Simulation summary

Formula  System  Functional  Remark  Result
decomposition of surface-bound COH to surface-bound CO and hydrogen adatom on Mo(321)  -  harmonic transition-state theory on optB88-vdW//rev-vdW-DF2  the same calculation in rev-vdW-DF2 missed its lab check on barriers  log10 of the forward rate constant in s⁻¹ (200 °C) 9.3; log10 of the forward rate constant in s⁻¹ (300 °C) 9.9; log10 of the forward rate constant in s⁻¹ (400 °C) 10.4; log10 of the backward rate constant in s⁻¹ (300 °C, per site at unit coverages) -2.4
reaction cyclo[C(C(C)(CH2))CH(O)CC(C)CHCH]* → CH2C(C)CCHCHC(C)CCHO* on Ru(0001)  -  harmonic transition-state theory on r2SCAN+rVV10//rev-vdW-DF2  the same calculation in rev-vdW-DF2 missed its lab check on barriers  log10 of the forward rate constant in s⁻¹ (200 °C) 9.2; log10 of the forward rate constant in s⁻¹ (300 °C) 10.0; log10 of the forward rate constant in s⁻¹ (400 °C) 10.5; log10 of the backward rate constant in s⁻¹ (300 °C) 3.2
the reaction O2* → 2 O* on Rh(111) precovered with 1.9 (Cp) per nm²  1.57 nm² cell  harmonic transition-state theory on r2SCAN+rVV10//rev-vdW-DF2  the same calculation in rev-vdW-DF2 missed its lab check on clean surfaces' barriers; the slab's lower magnetic state isn't used  log10 of the forward rate constant in s⁻¹ (200 °C) 11.7; log10 of the forward rate constant in s⁻¹ (300 °C) 11.9; log10 of the forward rate constant in s⁻¹ (400 °C) 12.1; log10 of the backward rate constant in s⁻¹ (300 °C, per site at unit coverages) -11.6